Calculated properties

compound & symmetry & case & theory & remark & result \\
\hline
Hf₃InZn₂ & - & film, in (101) orientation,, approximately 12 Å in thickness, {301}-oriented with respect to the parent tetragonal axes & AM05 & - & work function φ 3.53 eV \\
α-SnSe & Pnma & - & r2SCAN+rVV10 & - & CBM effective mass 0.22 m₀ \\
GaHf₄N₂Sn & P6̄m2 & neutral O interstitial defect, pure-element reservoirs, 32-atom supercell & mBEEF & doubtful: it includes the strain energy of another functional's geometry & formation enthalpy -3.17 eV \\
Ca₃InN₃ & P6₃/m & (0001) slab, thickness t = 10.0 Å & HISS+SOC & - & computed direct gap E_g,dir 2.295 eV \\